Simulation summary

silicon carbide (F$\bar{4}$3m), N_Si at the Si core of the 90° Shockley partial dislocation, Burgers vector 1/6⟨112⟩, line along ⟨110⟩, glide plane (111), core structure: glide set, with the double-period reconstruction, one defect per 12.3 Å of line by HSE06 on r2SCAN geometries (remark: the same calculation in r2SCAN missed its lab check in Si; the core shifts or is rebuilt, so it depends on the defects' spacing) => binding energy to the dislocation (positive = attractive) at a Fermi level 0.64 eV above the VBM 2.77 eV, binding energy to the dislocation (positive = attractive) at a Fermi level 2.23 eV above the VBM 3.66 eV
GaAs (F-43m), Ni on Ga's site at the As core of the perfect 60° dislocation, Burgers vector 1/2⟨110⟩, line along ⟨110⟩, glide plane (111), core structure: glide set, with a 5/7 ring and a single period, one defect per 16.0 Å of line by r2SCAN (remark: this method missed its lab check in Si; includes the potential of a charged line, which depends on the cell; an electronic state is unsure) => binding energy to the dislocation (positive = attractive) at a Fermi level 0.16 eV above the VBM 1.07 eV, binding energy to the dislocation (positive = attractive) at a Fermi level 0.72 eV above the VBM 0.46 eV
InP (F-43m), S on P's site at the P core of the Lomer edge dislocation, Burgers vector 1/2⟨110⟩, line along ⟨110⟩, glide plane (001), core structure: 5/7 ring, one defect per 16.7 Å of line by r2SCAN (remark: this method missed its lab check in Si; includes the potential of a charged line, which depends on the cell; the crystal between the cell's cores is strongly sheared) => binding energy to the dislocation (positive = attractive) at a Fermi level 0.37 eV above the VBM 0.20 eV, binding energy to the dislocation (positive = attractive) at a Fermi level 0.61 eV above the VBM 0.20 eV
gallium nitride (P6$_3$mc), N vacancy at the perfect screw dislocation in the basal plane, Burgers vector 1/3⟨11-20⟩, line along ⟨11-20⟩, core structure: shuffle set, in the middle of a six-membered ring, one defect per 12.7 Å of line by HSE06 on r2SCAN geometries (remark: the same calculation in r2SCAN missed its lab check in Si; the core shifts or is rebuilt, so it depends on the defects' spacing) => defect–dislocation interaction energy at defect charge q = +1, with attraction counted as positive 1.80 eV
Ge (Fd-3m), interstitial N at the 90° Shockley partial, Burgers vector 1/6⟨112⟩, line along ⟨110⟩, glide plane (111), core structure: glide set, with the double-period reconstruction, one defect per 16.1 Å of line by HSE06 on r2SCAN geometries (remark: the same calculation in r2SCAN missed its lab check in Si; the core shifts or is rebuilt, so it depends on the defects' spacing; an electronic state is unsure) => binding energy to the dislocation (positive = attractive) at a Fermi level 0.04 eV above the VBM 1.42 eV, binding energy to the dislocation (positive = attractive) at a Fermi level 0.61 eV above the VBM 1.99 eV
Si (Fd-3m), Cd on Si's site at the perfect 60° dislocation, Burgers vector 1/2⟨110⟩, line along ⟨110⟩, glide plane (111), core structure: glide set, with a 5/7 ring and its core atoms paired along the line, one defect per 15.4 Å of line by HSE06 on r2SCAN geometries (remark: the same calculation in r2SCAN missed its lab check) => binding energy to the dislocation (positive = attractive) at a Fermi level 0.23 eV above the VBM 1.36 eV, binding energy to the dislocation (positive = attractive) at a Fermi level 0.73 eV above the VBM 1.55 eV